Calculated properties

Within LAK on r2SCAN geometries, an O atom (bonded to 4 In; 2.55 Å from the defect) at interstitial H (charge -1; as H on metal; nearest metals In at 1.7 Å, In at 2.2 Å, In at 2.6 Å, In at 2.8 Å and In at 2.9 Å) in am-In₂O₃ (remark: such values missed their lab check; a learned potential made the glass; usually not the lowest form at this charge) is found to have a ¹⁷O QCC (C_Q) of -1.45 MHz.
The etch step (*NH)3SiF + HF(g) + HF(g) → (*NH)2SiF2 + *NH2 + HF(g) (HF breaking the Si-N back bond, with a second HF as the proton's relay; NH in place of three of the site's O neighbours) on OH-terminated α-cristobalite SiO₂(101) (4.9 single silanols/nm²) (simulation cell with a 1.63 nm² cross-section parallel to the surface) was studied in RPBE//r2SCAN+rVV10 (remark: not checked against measurements; a better way to the gas may need less), where its ΔE_des of the gaseous product equals 0.14 eV.
Within CCSD(T)//ωB97X-D3(BJ), gas-phase GeH₄ activation by RhCl₃ through oxidative addition to yield RhH(GeH₃)Cl₃ (remark: the same calculation in ωB97M-V missed its lab check on transition metals' reaction enthalpies; a ground state's spin is unsure; a species has a lower, rearranged form) is found to have a 298 K reaction enthalpy of -97.2 kJ mol⁻¹.
Within r2SCAN on r2SCAN+rVV10 geometries, a surface O atom (bonded to H and 2 Al; level with the adsorbate-free surface's top heavy atom) beside reacted HBr (split into Br (on Al) and H (on O)) on Al₂O₃ (amorphous, bare surface) (surface coverage 0.90 nm⁻²) (remark: one small patch, and a learned potential made the glass; other products may be lower) is found to have a ground-state Bader charge of O of -1.51 e and a Bader charge of O with the core hole (hole charge included) of -0.88 e.
An O atom (of a hydroxyl; neighbours Ga at 1.88 Å (which has 4 O), In at 2.23 Å (6 O); H at 0.992 Å; 0.99 Å from the defect) at interstitial H (charge +1; as a hydroxyl; nearest metals Ga at 2.5 Å, Ga at 2.5 Å, In at 2.8 Å, In at 2.8 Å and Ga at 3.2 Å) in am-InGaZnO₄ (1 eV broadening, energies calibrated against the measured ZnO peak) was studied in r2SCAN with a full core hole (remark: such values missed their lab check; a learned potential made the glass; includes a lasting rearrangement of the glass), where its oxygen K-edge photoabsorption onset (defined by σ reaching 0.25 Mb) equals 533.34 eV, its centroid energy of the O K-edge absorption spectrum between 528 and 548 eV equals 539.61 eV, its position of the 1st of 3 absorption peaks at the O K edge equals 534.5 eV, its E_peak (O K-edge XAS, 2nd of 3 peaks) equals 539.2 eV and its photon energy at the 3rd of 3 O K-edge absorption maxima equals 545.3 eV.
Within RPBE//r2SCAN+rVV10, the reaction OH(surface) + 1/2 F2(g) → F(surface) + 1/2 O2(g) + 1/2 H2(g) on tetragonal SrTiO₃(001), SrO-ended, hydroxylated and restructured, bearing OH bridged between two Sr as well as lattice OH, with 0.8 OH nm⁻² replaced by F (simulation cell with a 1.21 nm² cross-section parallel to the surface) (remark: not checked against measurements) is found to have a mean energy of reaction for building up this coverage from zero of -1.16 eV.
the elementary step CH₃OH* → CH₂OH* + H* on PF₃-covered Rh(111) with 3.0 preadsorbed PF₃ per nm² (1.01 nm² of surface per periodic cell) was studied in rev-vdW-DF2, where its C-H bond length in the transition state (breaking bond) equals 1.49 Å, its imaginary frequency of the transition state (magnitude, rigid slab) equals 911 cm^-1, its net adsorbate charge at the transition state from Bader analysis equals 0.07 e and its ΔZPE‡ (forward) equals -0.16 eV.
Within LAK on r2SCAN geometries, an O atom (bonded to 1 In, 1 Ga and 1 Zn; 1.80 Å from the defect) at interstitial H (charge +1; as a hydroxyl; nearest metals Zn at 2.3 Å, In at 2.6 Å, Ga at 2.8 Å, Zn at 2.9 Å and Ga at 2.9 Å) in amorphous multicomponent oxide with In, Ga and Zn cations in a mole ratio of 1:3:2 (remark: such values missed their lab check; a learned potential made the glass; includes a lasting rearrangement of the glass) is found to have a ¹⁷O QCC (C_Q) of 3.52 MHz.
the reaction Cu(hfac)(vtms)* → Cu(hfac)* + vtms* on Al/Cu-terminated θ-CuAl2(101) (hfac: hexafluoroacetylacetonate, vtms: vinyltrimethylsilane, SiC5H12) was studied in RPBE//rev-vdW-DF2 (remark: this method puts whole depositions too far uphill), where its reaction energy with each species adsorbed separately equals -0.45 eV.
A Ge_Al-Ti_Al pair in w-AlN (charge -1, spin 1/2, about Cs symmetry, nucleus: Ge with 3 N at 1.96 to 1.98 Å and 1 Ti at 2.62 Å, part of the defect, 2.62 Å from the atom with the most spin) was studied in HSE (remark: the isotropic part lacks core polarization), where its ⁷³Ge principal hyperfine coupling constant of smallest magnitude equals 48.2 MHz, its intermediate-magnitude principal value of the ⁷³Ge hyperfine tensor equals 49.8 MHz and its ⁷³Ge A-tensor eigenvalue of largest magnitude equals 52.4 MHz.
Within LAK with a full core hole on r2SCAN geometries, an O atom (neighbours Ga at 1.82 Å (which has 4 O), Ga at 1.86 Å (4 O), Ga at 2.13 Å (5 O)) in amorphous Ga2O3 (defect-free, quenched sample 6, rearranged to a lower form, 1 eV broadening, energy scale calibrated to ZnO's measured peak) (remark: not checked against measurements; a learned potential made the glass) is found to have an O K-edge σ_abs at peak 1 of 2 of 1.00 Mb and an O K-edge XAS peak cross-section (peak 2 of 2) of 0.72 Mb.
Within r2SCAN with semicore states, an In atom (bonded to 5 O at 2.08 to 2.43 Å) in amorphous In-Ga-Zn oxide (In:Ga:Zn = 3:2:1) (defect-free, quenched sample 4) (remark: such values missed their lab check, which had only other elements; a learned potential made the glass) is found to have a ¹¹⁵In quadrupolar coupling constant C_Q of -293 MHz.
Iridium diffusing by the vacancy mechanism in hexagonal TaN (space group P6̄2m) (substituting for Ta, as a complex with a vacant Ta site) was studied in r²SCAN, where its iridium Bader net charge in the minimum-energy state equals -0.15 e, its Ir magnetic moment in the lowest-energy configuration equals 0 Bohr magnetons, its ground-state relaxation volume equals -3.4 Å3, its shortest Ir-N distance in the lowest-energy state equals 2.06 Å and its shortest Ir-Ta distance in the lowest-energy state equals 2.48 Å.
Within LAK on r2SCAN geometries, an O atom (bonded to 4 In; 3.92 Å from the defect) at an O vacancy (charge +2; the missing O was bonded to 4 In; nearest metals In at 2.3 Å, In at 2.7 Å, In at 2.7 Å, In at 2.9 Å and In at 3.5 Å) in amorphous In-Zn-O with In:Zn = 5:1 (remark: such values missed their lab check; a learned potential made the glass; includes a lasting rearrangement of the glass) is found to have a ¹⁷O QCC (C_Q) of -2.03 MHz.
the surface reaction Mo(NH₂)(HI)I₃(ads) → Mo(NH₂)I₃(ads) + HI(ads) on Mo/N-terminated β-Mo₂N(001) was studied in harmonic transition-state theory on RPBE//rev-vdW-DF2 (remark: the program warned about an electronic state; close to its periodic image, so may depend on the cell's size; only an estimate, as no saddle converged), where its 300 °C reverse rate constant per site at unit coverages, log10(k/s⁻¹) equals 10.9.
The reaction Si-O + NH3 → Si-NH2 + H-O of one molecule with one Si-O bond in TiSi₂O₆ in non-crystalline form (for cleavage of one typical Si–O bond of length 1.6 Å, Si center bound to 4 O, departing O bound to 1 Si and 2 Ti, angles at O of 100° and 151° to the bond) was studied in r2SCAN on r2SCAN+rVV10 geometries (remark: the same calculation in r2SCAN+rVV10 missed its lab check on reaction energies; a learned potential made the glass; other bonds change too; the search is unsure in glasses with a metal; the attacked bond doesn't fully break; includes a lasting rearrangement of the glass), where its E(product) − E(empty glass) − E(free molecule) equals 0.84 eV.
A S_O-S_O pair in monoclinic HfO₂ (space group P2₁/c) (charge state -1, total spin 1/2, O sites with CN = 3 (avg. O–Hf 2.08 Å) and CN = 3 (avg. 2.08 Å), point group ≈ C1) was studied in r2SCAN on HSE06 geometries, where its N↑ − N↓ summed over all Hf atoms equals 0.64 electrons, its N↑ − N↓ summed over all O atoms equals 0.34 electrons and its N↑ − N↓ summed over all S atoms equals 0.02 electrons.
Within ωB97M-V//r2SCAN+rVV10, the ligand transfer Cl* + Zn(C2H5)2 → C2H5* + ZnCl(C2H5), which hands C2H5 to a top Mg atom (originally bonded to 5 Cl) on MgCl2(10-14) (1.56 nm² cell) (remark: r2SCAN+rVV10 missed its lab check on barriers; a lower path may exist; the saddle may be that of another motion) is found to have a forward activation barrier starting from the adsorbed reactant of 1.64 eV, a saddle-point energy relative to the separated reactants of 0.90 eV and a reverse barrier height referenced to the adsorbed products of 0.42 eV.
Ir(C2H4)2(acac) adsorbed on Ir(111) precovered with 2.5 acac per nm² (1.61 nm² cell, acac: acetylacetonate) was studied in rev-vdW-DF2 (remark: this method missed its lab check on clean surfaces; it may split as it lands; it binds differently on the clean surface), where its adsorption energy difference from the bare surface (positive if weaker) equals 1.58 eV.
Within r2SCAN+rVV10, BF₃ adsorbed on NH₂/NH₃-terminated GaN(0001), 3 NH₂ and 1 NH₃ per 4 top Ga atoms (undissociated, 0.95 molecules/nm²) (remark: the slab has an unscreened polarization field) is found to have a net QTAIM charge of the adsorbate of -0.11 e and a vacuum level shift ΔE_vac due to adsorption of 1.12 eV.
Within r2SCAN with semicore states, an In atom (bonded to 6 O at 2.09 to 2.34 Å) in amorphous In-Zn oxide (In:Zn = 2:1) (defect-free, quenched sample 6) (remark: such values missed their lab check, which had only other elements; a learned potential made the glass) is found to have a ¹¹⁵In quadrupolar coupling constant C_Q of -159 MHz.
Within HSE06 ΔSCF on r2SCAN geometries, an In atom (with a share of the trapped electrons; neighbours O at 2.14, 2.17, 2.23 and 2.30 Å; nearest metal In at 2.92 Å; 1.81 Å from the defect) at an O vacancy holding one H (charge -1; as H on metal; the missing O was bonded to 4 In; nearest metals In at 1.8 Å, In at 1.9 Å, In at 2.1 Å, In at 2.8 Å and Ga at 3.7 Å) in amorphous multicomponent oxide with In, Ga and Zn cations in a mole ratio of 5:1:3 (remark: not checked against measurements; a learned potential made the glass; it may ionize in a larger cell; metals trap two of the electrons, and in HSE06 such forms are almost never as stable as charge +1; without the cell's charged background, about 0.2 eV higher per unit of positive charge) is found to have an In 3d XPS binding energy shift vs. the mean over In atoms in the defect-free film of -0.56 eV.
An ordered monolayer of the thiol C12H10S (R-SH → RS* + ½ H2, R = biphenyl-4-yl) on bare Co(0001) (3.81 molecules per nm², 2 per cell) was studied in optB88-vdW on rev-vdW-DF2 geometries (remark: not checked against measurements), where its per-molecule reaction energy ΔE_r (from the uncoated surface and gaseous reactant, ΔE_r < 0 favorable) equals -2.56 eV.
Within rev-vdW-DF2//r2SCAN+rVV10, the etch step (*Ge)SiBr3 + H2O(g) → *GeH + SiBr3(OH)(g) (H2O breaking the last Si-Ge back bond) on hydrogen-terminated germanium (111) with one Ge-H bond per top-layer atom (computational cell spanning 1.25 nm² in the surface plane) (remark: r2SCAN+rVV10 missed its lab check on barriers) is found to have an E(TS) − E(adsorbed reactants) of 1.57 eV, a saddle-point energy relative to the separated-reactant asymptote of 1.37 eV, a reverse activation barrier with respect to the adsorbed final state of 1.89 eV and an overall barrier height (greatest energy of any state above any preceding one, desorption steps included) of 1.57 eV.
Ni on Si's site in Si2N2O (space group Cmc21) (net spin 4 μB at charge 0 and 3 μB at charge -1) was studied in r2SCAN + one-dimensional multiphonon theory with HSE06 coupling (remark: the spin is unsure; from an extrapolated curve; near or past the s-wave limit, so it only shows fast capture; such values missed their lab check badly, and real capture can be far faster), where its direct nonradiative multiphonon hole capture cross section at T = 300 K, initial charge state -1 equals 4e-14 cm².
Within optB88-vdW//rev-vdW-DF2, dissociation of adsorbed cyclo[CH₂CH₂CHCHCH₂CHCHCH] into cyclo[CCHCH₂CH₂CHCHCH₂CH]* and H* on Pt(111) (remark: not checked against measurements) is found to have a reaction energy with each species adsorbed separately of 0.18 eV.
Within harmonic transition-state theory on optB88-vdW//rev-vdW-DF2, Si₃H₈* → SiH₃SiHSiH₃* + H* on Si-terminated C54-TiSi₂(111) with preadsorbed CH₃ at 10.3 nm⁻² (1.36 nm² of surface per periodic cell) (remark: the same calculation in rev-vdW-DF2 missed its lab check on clean surfaces' barriers; the surface itself rearranges; it may split as it lands; the layer has a lower arrangement that the search missed; the layer rearranges into a lower form than its reference; may include a further rebuilding of the surface; the barrier may be too low, as DFT didn't follow the whole path) is found to have a log10 k_f(200 °C) in s⁻¹ of -6.5, a log10 k_f(300 °C) in s⁻¹ of -3.3 and a log10 k_f(400 °C) in s⁻¹ of -1.1.
The band of the symmetric N-C stretch of CH3 bonded to N (4 modes per cell) at the reacting site after the step Ti(NMe2)4 → Ti(NMe2)3* + NMe2* on uncovered (0001) face of ruthenium (cell covering 1.0 square nanometres) was studied in rev-vdW-DF2 (remark: the product may have lower forms), where its mean bond length ⟨r⟩ of the stretching bonds equals 1.464 Å.
Within r²SCAN, Cu incorporated on the Si sublattice where Si-terminated CoSi₂(111) meets N-terminated WC-type TaN(0001) in a coincidence lattice (substituting on the most compressed Si site, one solute atom per 0.86 nm², matched at 7:12 surface cells, rotated by 10.9°, TaN strained by -2.2% and -2.2%) (remark: not checked against measurements; an idealized interface, with no sites tried inside the TaN; a lower structure may exist; the clean interface may be only metastable) is found to have an impurity segregation energy with respect to a substitutional lattice site in bulk CoSi₂ (negative if bound) of -0.03 eV.
Within RPBE on r2SCAN geometries, migration of the sodium interstitial in tetragonal Ta₄N₅ (space group I4/m) (remark: not checked against measurements; a lower path may be missing) is found to have a migration energy along [001] of 5.22 eV, an upper limit on the migration energy for diffusion in all three dimensions of 5.33 eV and a formation energy of the highest transition state for Na migration, referenced to bulk Na of 6.16 eV.
The reaction Hf(NH2)2* + F* + NH3(g) → Hf(NH2)3* + HF(g) at a top Hf atom (originally bonded to 6 F) on HfF₄ surface with (100) orientation (simulation cell with a 1.52 nm² cross-section parallel to the surface) was studied in rev-vdW-DF2//r2SCAN+rVV10 (remark: not checked against measurements), where its ligand-uptake reaction energy equals 0.88 eV.
The band of the Mo-N stretch of N bonded to Mo and Si (mixed with the twist of NH2 bonded to two Si; Si-N stretch of N bonded to Mo and Si; one mode per cell) at the reacting site after the step N-MoF5* + N2H4 → N-MoF4(NHNH2)* + HF (earlier: MoF6 binds at N-H and loses F as HF; one surface proton had also moved) on β-Si₃N₄(0001) with NH₂ and NH coverages of 6.0 and 6.0 nm⁻² (cell covering 1.5 square nanometres) was studied in rev-vdW-DF2 (remark: not checked against measurements; the product may have lower forms), where its IR intensity per cell with the field normal to the surface equals 200 km/mol.